Calculated properties

formula & system & method & remark & isotropic ¹⁷O hyperfine coupling a [MHz] & axial ¹⁷O hyperfine coupling b (A∥ = a + 2b) [MHz] \\
\hline
m-zirconium dioxide & (Nb$_\text{Zr}$–Y$_\text{Zr}$) defect complex, charge -1, spin 1/2, about C1 symmetry, nucleus: O with 3 Zr at 2.12 to 2.29 Å and 1 Nb at 2.20 Å, 2.2 Å from the atom with the most spin & r2SCAN on HSE06 geometries & in a test radical the isotropic part was over 25% off the all-electron value & -2.56 & -3.26 \\